r²SCAN+U predicts that LiGd2MoO6 (C2/m) has a hull distance of 70 meV/atom and a D_calc of 7.15 g cm⁻³.

r2SCAN predicts that rhombohedral Rh₃Al₄ (R3̄m) has a mean atomic volume of 14.6 Å3/atom.